Task: estimate the RPBE on rescaled rev-vdW-DF2 geometries result for subsurface interstitial F under the Si-terminated PtSi(011) surface (axes b < a < c, the most weakly bound atom of an adsorbed layer of 5.1 F atoms/nm² (4 per cell), with the others left on the surface, most stable site up to 2.37 Å deep) (remark: the same calculation in rev-vdW-DF2 missed its lab check on pure metals).
Answer: ΔE relative to on-surface F 3.41 eV

Task: estimate the HSE06 on r2SCAN geometries result for an O atom (bonded to 3 In; to 4 In without the defect; 2.21 Å from the defect) at an O vacancy (charge +2; the missing O was bonded to 1 In, 1 Ga and 1 Zn; nearest metals In at 2.1 Å, Ga at 2.1 Å, Zn at 2.4 Å, In at 3.2 Å and Ga at 3.3 Å) in amorphous indium gallium zinc oxide with an atomic ratio of In:Ga:Zn = 3:1:1 (remark: such values missed their lab check; a learned potential made the glass).
Answer: ¹⁷O quadrupolar coupling constant C_Q 5.70 MHz

Q: What does r2SCAN+rVV10 give for a short-circuited Al(111)/wurtzite Al0.67Sc0.33N(0001)/Al(111) capacitor (8 cation planes thick, ordered alloy with zigzag chains of the rarer cation, fcc Al strained to fit the film, abrupt single-domain model, polarized from bottom to top, with one N moved from the film's outermost layer into the electrode at the top interface, one per 55 Å², neutral cell, planes counted from the interface that the polarization points away from) (remark: not checked against measurements; an electrode reconstructed)?
A: The out-of-plane polar shift between the cation and anion sublattices at cation layer 1 is 0.48 Å, the out-of-plane polar shift between the cation and anion sublattices at cation layer 2 is 0.50 Å, the out-of-plane polar shift between the cation and anion sublattices at cation layer 3 is 0.51 Å, the out-of-plane polar shift between the cation and anion sublattices at cation layer 4 is 0.50 Å, the out-of-plane polar shift between the cation and anion sublattices at cation layer 5 is 0.50 Å and the out-of-plane polar shift between the cation and anion sublattices at cation layer 6 is 0.50 Å.

Task: estimate the HSE06 result for interstitial Ta in wurtzite GaN (space group P63mc) (net spin 1 μB at charge +4 and 0 μB at charge +3, in a metastable form at charge +3) (remark: the same atoms are lower as another defect).
Answer: (+4/+3) thermodynamic transition level above the valence band edge 1.32 eV and (+4/+3) thermodynamic transition level below the conduction band edge 1.90 eV

Q: What does rev-vdW-DF2 on r2SCAN+rVV10 geometries give for the reaction Hf-O + H2 → Hf-H + H-O of one molecule with one Hf-O bond in a-Hf2Si2O5N2 (local environment of one bond selected as typical: 2.17 Å long, 6 O and 1 N on the attacked Hf, 1 Si and 2 Hf on the outgoing O, whose other bonds lie at 98° and 121° to it) (remark: the same calculation in r2SCAN+rVV10 missed its lab check on reaction energies; a learned potential made the glass; other bonds change too; the search is unsure in glasses with a metal; the attacked bond doesn't fully break)?
A: The ΔEr with respect to the isolated gas molecule and the empty glass host (exothermic if < 0) is 1.86 eV.

Task: estimate the r2SCAN result for a Hf atom (bonded to 6 O at 2.02 to 2.18 Å and 1 H at 2.10 Å; bonded to the added H; 5.4 Å into the monoclinic HfO2(010) from the electrode's outer plane) at interstitial H (4.1 Å into the monoclinic HfO2(010) from the electrode's outer plane) in a stack of monoclinic HfO2(010) sandwiched between Mo(110) electrodes with 5.6 additional O atoms/nm² (remark: one small model of the interface; includes a wider rearrangement of the stack; atoms move off their sites).
Answer: ground-state Bader charge of Hf 2.68 e

Task: estimate the r2SCAN result for (Sr, Zr)-codoped AlN in the rocksalt structure (8.33% and 8.33% of cation sites, respectively) (relaxed lattice parameters and positions (zero stress), one Al40Sr4Zr4N48 SQS, no configurational averaging) (remark: not checked against measurements).
Answer: a-axis length 4.260 Å

Q: What does r2SCAN with HSE06 band edges give for a substitutional Pd impurity at the Zr site in zircon-type ZrSiO4 (at the chemical-potential limit giving the lowest formation energy, Δμ(Pd) = -0.08 eV, Δμ(Zr) = -9.29 eV (elemental references)) (remark: an unsure finite-size correction; not checked against measurements)?
A: The E_form at the VBM (q = -3) is 14.17 eV and the E_form at the VBM (q = -4) is 21.00 eV.

Q: What does LAK on r2SCAN geometries give for an O atom (bonded to 4 Zn; to 5 Zn without the defect; 2.89 Å from the defect) at an O vacancy (charge +2; the missing O was bonded to 1 Ga and 3 Zn; nearest metals Ga at 2.1 Å, Zn at 2.4 Å, Zn at 2.4 Å, Zn at 2.6 Å and Zn at 3.3 Å) in Ga-Zn-O in the amorphous phase (Ga:Zn at. ratio 1:2) (remark: such values missed their lab check; a learned potential made the glass; includes a lasting rearrangement of the glass)?
A: The ¹⁷O quadrupolar coupling constant C_Q is 2.24 MHz.

Task: estimate the RPBE//rev-vdW-DF2 result for *AlH3Cl → *AlH3 + *Cl on NiAl(100) (Al-terminated).
Answer: barrier height from the adsorbed reactant to the transition state 0.46 eV

Task: estimate the r2SCAN + one-dimensional multiphonon theory with HSE06 coupling result for Ir on Ga's site in beta-Ga2O3 (space group C2/m) (on the Ga site with 6 O neighbours at a mean 2.00 Å, net spin 2 μB at charge +2 and 1 μB at charge +1) (remark: the host also self-traps holes; other routes probably dominate; the repulsion is overstated; such values missed their lab check badly, and real capture can be far faster).
Answer: direct multiphonon-emission cross section for valence-band hole capture at 300 K, q = +1 1.4e-22 cm²

Task: estimate the HSE06-D3(BJ)//r2SCAN+rVV10 result for a neutral Sb atom on Si's site in clean Si(001)-2×1 whose outermost layer is P (lateral cell size 2.36 nm²) (remark: a carrier lies partly on the slab's underside; includes a rearrangement of the surface; its electronic state is in doubt; its k-points omit Γ, so the gap may be too wide).
Answer: computed gap of the thin slab with its surface states (with Sb in the third atomic layer (under a dimer row)) 0.14 eV, highest occupied level of the slab (with Sb in the third atomic layer (under a dimer row), relative to vacuum) -4.63 eV and lowest unoccupied level of the slab (with Sb in the third atomic layer (under a dimer row), relative to vacuum) -4.49 eV

Task: estimate the B3LYP-D4/C-PCM result for the third intermediate in the aqueous cleavage of the Si-N bond of Si(CH3)(NH2)2-NHSiH3 (a cluster model of SiCN) by H2F3⁻ (3 further explicit waters, etchant at 1 mol/L, associative path; at this point: adduct).
Answer: Si–N_LG distance (LG: leaving group) 1.843 Å

Task: estimate the r2SCAN+rVV10 result for the band of the skeletal bend at Si bonded to Cl, two O and Si (mixed with the symmetric Si-Cl stretch of Cl bonded to Si; one mode per cell) at the reacting site after the step O-Si(SiCl3)Cl2* + H2O → O-Si(SiCl3)Cl(OH)* + HCl (earlier: Si2Cl6 binds at O-H and loses Cl as HCl; SiCl3 = trichlorosilyl) on amorphous InGaZnO4 with 6.9 OH per nm² (1.2 nm² cell) (remark: such values missed their lab check in r2SCAN+rVV10; one small patch, and a learned potential made the glass; the product may have lower forms).
Answer: harmonic wavenumber 415 cm^-1 and ν̃_harm with H replaced by ²H 412 cm^-1

Task: estimate the r2SCAN molecular dynamics result for one impact of a neutral 50 eV Ar atom on α-quartz SiO2(0001) with 9.7 geminal silanols per nm², after 6.3 exchanges per nm² of OH for F (incident along the normal, on a line that passes 0.42 Å from F at the top and 1.70 Å from H 0.1 Å below the top, slab at 0 K) (remark: not checked against measurements; the total energy wasn't well conserved; one trajectory, not a mean).
Answer: exit energy of the reflected Ar 1.10 eV and energy ratio E1/E0 of the scattered Ar projectile 2.2 %

Task: estimate the r2SCAN result for diamond (Fd-3m) with Te on 3.12% of the C sites (5.5×10²¹ cm⁻³) (periodic array of neutral dopants, at the undoped r2SCAN lattice, site symmetry 3m) (remark: not checked against measurements; another form is close in energy, and other methods may prefer it).
Answer: mean Te nearest-neighbour bond length 1.918 Å, min. NN distance of Te 1.904 Å, maximum Te–ligand bond length 1.960 Å, off-site displacement of the tellurium atom 0.21 Å, mean nearest-neighbour distance at the substitution site in the pristine host 1.541 Å and computed strain-only band gap change ΔEg on doping -0.248 eV

Q: What does rev-vdW-DF2 give for CH3CH2OH adsorbed on ethylbenzene-precovered Mo(110) (1.7 PhEt/nm²) (1.75 nm² cell, PhEt: ethylbenzene) (remark: the search may have missed a lower arrangement of the layer)?
A: The shortest adsorbate-to-substrate O–Mo bond distance is 2.35 Å, the longest carbon-hydrogen bond length in the adsorbate is 1.11 Å, the internal C-C bond length of the adsorbate is 1.51 Å, the d_C–O of the adsorbed species is 1.45 Å and the d_O–H of the adsorbed species is 0.99 Å.

Task: estimate the HSE06 on r2SCAN geometries result for an In atom (neighbours O at 2.03, 2.15, 2.24, 2.35 and 2.53 Å; H at 1.88 Å; nearest metal Zn at 3.10 Å; 1.86 Å from the defect) at an O vacancy holding one H (charge +1; as H on metal; the missing O was bonded to 2 In and 1 Ga; nearest metals In at 1.9 Å, In at 2.1 Å, Ga at 2.8 Å, Zn at 3.3 Å and Ga at 3.4 Å) in amorphous indium gallium zinc oxide with an atomic ratio of In:Ga:Zn = 1:3:2 (remark: such values missed their lab check, which had only other elements; a learned potential made the glass).
Answer: ¹¹⁵In quadrupole coupling C_Q (eQV_zz/h) -284 MHz and electric-field-gradient (EFG) asymmetry η 0.41

Q: What does DD-r2SCAN give for a substitutional P impurity at the Si site neighboring a substitutional Y impurity at the Hf site in hafnium silicate (space group I4_1/amd) (most stable geometry for each charge state) (remark: not checked against measurements)?
A: The Ω_rel for q = -2 with EF at the valence-band maximum is 13.9 Å3, the trace of the relaxation volume tensor for q = -2, EF at the CBM is 6.1 Å3, the linear strain dependence of the formation energy under in-plane biaxial tension on (001), defect charge -2, Fermi level pinned at the valence band edge is -206 meV/%, the strain derivative of the defect formation energy for uniaxial stress along [100] (tensile strain positive), charge state -2, EF at the VBM, minimum over defect orientations is -101 meV/% and the max. dE_f/dε over orientations (uniaxial stress ∥ [100], tensile ε > 0, q = -2, EF = E_VBM) is -94 meV/%.

Q: What does HSE06 give for a substitutional Mg impurity at the B site neighboring a H interstitial defect in h-boron nitride (space group P6_3/mmc) (at the measured lattice, charge +1, spin 1/2, about C1 symmetry, nucleus: B with 3 N at 1.44 to 1.45 Å, 1.44 Å from the atom with the most spin) (remark: in a test radical the isotropic part was over 25% off the all-electron value)?
A: The principal ¹¹B hyperfine coupling constant of smallest magnitude is -3.72 MHz, the intermediate-magnitude principal value of the ¹¹B hyperfine tensor is -16.8 MHz, the largest-magnitude principal value of A(¹¹B) is -20.2 MHz and the core polarisation term of the ¹¹B isotropic HFCC is 0.31 MHz.

Task: estimate the harmonic transition-state theory on RPBE//rev-vdW-DF2 result for the reaction Cu(hfac)2* → Cu(hfac)* + hfac* on Al/Cu-terminated η2-CuAl(001) (axes b < c < a) (hfac: hexafluoroacetylacetonate) (remark: it probably has a faster way to split; an earlier saddle may be higher).
Answer: log10 k_fwd (s⁻¹) at 200 °C 11.5, log10 k_fwd (s⁻¹) at 300 °C 11.7, log10 k_fwd (s⁻¹) at 400 °C 11.8, lg(k_rev/s⁻¹) at 300 °C, site-normalised, unit coverages 1.4 and log10 γ at 300 °C, γ = reaction probability per gas-surface collision 0.0

Task: estimate the PBEsol result for grain-boundary diffusion of Mg in the fcc Cu Σ5 (001) twist boundary (remark: the same calculation in r2SCAN missed its lab check; may depend on the cell's width).
Answer: activation energy Q for diffusion parallel to [310], incl. any defect formation 0.88 eV, activation energy Q for diffusion parallel to [-130], incl. any defect formation 1.12 eV, activation energy in the easiest direction minus the bulk value -1.00 eV and Qgb,min − Q_bulk + E_seg -1.49 eV

Q: What does binary-encounter-Bethe (BEB) theory on Hartree-Fock orbitals with an ωB97M-V threshold give for gaseous GeH2(thf) (name: dihydrido(tetrahydrofuran)germanium) (remark: this method missed its lab check)?
A: The maximum of the total ionization cross section σ_ion(E) for electron collisions is 15.7 Å².

Task: estimate the r2SCAN+rVV10 result for the band of the O-H stretch of OH bonded to Si (one mode per cell) at the reacting site after the step O-H* + MoO2Cl2 → O-MoO2Cl* + HCl on OH-terminated Si(111) (one OH per surface Si atom) (A_cell = 1.2 nm²) (remark: an idealized termination; the product may have lower forms).
Answer: average length of the stretching bonds 0.965 Å and Cartesian IFC between the bonded atoms in the bond direction 48.4 eV/Å²

Q: What does r2SCAN give for a Zn atom (bonded to 4 O; 3.41 Å from the defect) at interstitial H (charge -1; as H on metal; nearest metals Zn at 1.6 Å, Zn at 1.8 Å, Zn at 2.7 Å, Zn at 3.0 Å and Ga at 3.1 Å) in amorphous In-Ga-Zn oxide (In:Ga:Zn = 1:1:4) (remark: not checked against measurements; a learned potential made the glass; usually not the lowest form at this charge; without the cell's charged background, about 0.2 eV higher per unit of positive charge; with the core hole its sign may differ)?
A: The initial-state zinc 1s core-electron binding energy minus its mean value in the film without defects is -0.17 eV and the initial-state Zn 1s core-level shift (CLS) from the same atom's binding energy in the pristine structure is 0.02 eV.

Task: estimate the r2SCAN result for V_O near the a-La2O3/a-SiO2 interface (6.1 Å inside amorphous La2O3 from interface 1, site with 4 bonds to La, EF set at EV of amorphous La2O3, exchange with O2 molecules) (remark: one site in one model; a lower electronic state wasn't relaxed; includes a wider rearrangement of the stack; not checked against measurements).
Answer: formation energy (q = 0) 6.15 eV

Q: What does harmonic transition-state theory on rev-vdW-DF2 give for the reaction W(cyclo[CCHCHCHCHCH])* → W* + cyclo[CCHCHCHCHCH]* on Si-terminated tetragonal WSi2(112) precovered with 14.5 Si per nm² (lateral cell area: 1.24 nm²) (remark: this method missed its lab check on clean surfaces' barriers; the surface itself rearranges; the layer rearranges into a higher form than its reference, and a lower one may exist; the search may have missed a lower arrangement of the layer)?
A: The log10 k_fwd (s⁻¹) at 200 °C is 3.6, the log10 k_fwd (s⁻¹) at 300 °C is 5.4 and the log10 k_fwd (s⁻¹) at 400 °C is 6.7.

Task: estimate the r2SCAN result for polar orthorhombic (Pca21) Hf0.5Zr0.5O2 with Ba on 3.12% of the cation sites and W on 3.12% of the cation sites (stress-free, one quasi-random Hf15Zr15BaWO64 cell, uniform polarization reversal with the polar and spacer layers swapping roles) (remark: the same calculation in r2SCAN+rVV10 missed its lab check; real films switch at far lower fields).
Answer: forward intrinsic coercive field (maximum-slope estimate from the switching path) 8.3 MV/cm and intrinsic coercive field from max. dE/dP along the path, backward switching 7.6 MV/cm

Task: estimate the r2SCAN result for cation-codoped polar orthorhombic ZrO2 containing Mg (6.25% of cation sites) and Ta (12.5% of cation sites) (relaxed lattice parameters and positions (zero stress), one Zr26Ta4Mg2O64 SQS, no configurational averaging).
Answer: mean static dielectric constant at fixed strain 26.9, static dielectric constant along the long a axis at fixed strain 22.2, κ along b (static, fixed strain) 29.2 and polar-axis (c) static dielectric constant, strain-clamped 29.1

Q: What does rev-vdW-DF2 give for Ti(NMe₂)₄ on bare Pd(111) (non-dissociative adsorption, θ = 0.95 nm⁻²)?
A: The shortest Ti(adsorbate)-Pd(surface) bond length is 2.78 Å.

Task: estimate the LAK ΔSCF on r2SCAN geometries result for a Zn atom (neighbours O at 1.90, 1.95 and 1.96 Å; H at 1.71 Å; nearest metal Ga at 2.85 Å; 1.71 Å from the defect) at interstitial H (charge -1; as H on metal; nearest metals Zn at 1.7 Å, Ga at 1.7 Å, Zn at 2.6 Å, Ga at 3.2 Å and In at 3.3 Å) in amorphous indium gallium zinc oxide with an atomic ratio of In:Ga:Zn = 1:1:2 (remark: not checked against measurements; a learned potential made the glass; usually not the lowest form at this charge; includes a lasting rearrangement of the glass; without the cell's charged background, about 0.2 eV higher per unit of positive charge).
Answer: Zn 2p core-level binding energy shift relative to the Zn average in the defect-free film -0.25 eV

Task: estimate the LAK on r2SCAN geometries result for a Zn atom (bonded to 4 O; 3.10 Å from the defect) at interstitial H (charge -1; as H on metal; nearest metals In at 1.8 Å, Zn at 2.6 Å, In at 3.1 Å, Zn at 3.1 Å and Zn at 3.1 Å) in In-Zn-O in the amorphous phase (In:Zn at. ratio 1:1) (remark: such values missed their lab check; a learned potential made the glass; usually not the lowest form at this charge).
Answer: ⁶⁷Zn NMR quadrupolar coupling parameter C_Q -29.3 MHz